crystal & symmetry & case & functional & enthalpy of formation [eV/atom] \\
\hline
ordered Sn₀.₂₅Ge₀.₇₅SSe & - & sheet & PET-MAD-S 1.6 (machine-learned potential) & -0.2 \\
monoclinic AgCuF₄ & #14 & sheet, 1 ML & PBE+D3 & -1.2 \\